Zn2Ag6Au, (110)-oriented film, about 11 Å thick (on the ordered crystal's own axes) by r2SCAN → work function 4.14 eV
Mg5S3Te2 in Immm by HSE06 → energy of formation -1.28 eV per atom
In2F3 in C2/m, (110)-oriented surface, 8.2 Å film by LAK → electron affinity 3.37 eV
Rb2OsF6 in P-3m1, neutral Rb vacancy, 27-atom cell by r2SCAN (remark: doubtful: the cell's symmetry or starting geometry may have kept it from a lower structure) → largest spin moment on one atom 1.343 μB
Ga3Pd4Ge in R3, B_i^×, 32-atom cell by OFR2 → density of states within about 0.4 eV of the Fermi level 0.297 states/eV per atom
MoAlSb, (100) film, about 9 Å thick by vdW-DF3-opt1 → theoretical band gap 0.00 eV
AgK2Sb in Cmcm by HSE06 → theoretical band gap 1.69 eV
ZnTi5Sb2 in I4/mcm by r2SCAN → energy of formation -0.51 eV per atom
Co7Rh3 in Amm2 by r2SCAN → net moment 1.54 μB per atom
Co2Rh in Fd-3m, V_Rh^×, 24-atom cell by PBEsol+DMFT → largest lasting moment of a d shell in the paramagnet 0.961 μB, largest instantaneous moment of a d shell 1.677 μB
Ga2In5P4As3 in Cm, V_As^× (site 3 of 3), 42-atom cell by r²SCAN+rVV10 (remark: doubtful: the moment doesn't fit the electron count, so bands are partly filled on this k-mesh) → net spin moment of the cell 0.875 μB, largest spin moment on one atom 0.098 μB
Al5ZnSc6 in Cmmm, N_i^×, 36-atom cell by r2SCAN → largest shift of a host atom 0.219 Å
SnCu3 in P63/mmc, (11-20)-oriented surface, 8.2 Å film by r²SCAN+SOC (remark: doubtful: it includes the strain energy of another functional's geometry) → surface energy 1.15 J/m²
AlCo2Mo in Fm-3m, (110)-oriented surface, 10.3 Å film by r2SCAN → work function 4.82 eV
Ru5Ta in P-62m by AM05 → density of states within about 0.2 eV of the Fermi level 1.060 states/eV per atom
HfTi4MoN6 in C2/m by SOGGA → density of states within about 0.4 eV of the Fermi level 0.402 states/eV per atom
Ti4C3O in Cmmm, V_C^× (site 1 of 2), 32-atom cell, from the pure elements by SevenNet-l3i5 (machine-learned potential) → defect formation energy 2.23 eV
AlB2N3 in P63mc, Zn_Al, 25% Zn by r2SCAN → lattice constant a 2.726 Å, lattice constant c 13.81 Å, mean distance from the doped site to its 4 nearest neighbours 1.941 Å, change in volume per atom 0.045 %
Al3Zr2Hf2 in Cmmm, Al_Hf^×, 28-atom cell, from the pure elements by r2SCAN → defect formation energy 0.63 eV
ZnSbI in Cmcm by TASK → mean electron mass 0.26 electron masses
MoTaN in P4/nmm, Mn_Mo, 1 in 8 by PBEsol → lattice constant a 3.052 Å, lattice constant c 7.699 Å, mean distance from the doped site to its nearest neighbour 2.004 Å, change in volume per atom -1.505 %
Zn2Mg2SrGe2 in R-3m by TM → density of states within about 0.4 eV of the Fermi level 0.231 states/eV per atom
Ga2ZnPdSr in I-4m2 by r2SCAN → density of states within about 0.4 eV of the Fermi level 0.454 states/eV per atom
GaSr2SbP in P21/m, (010)-oriented surface, 4.4 Å film by PBEsol → electron affinity 3.39 eV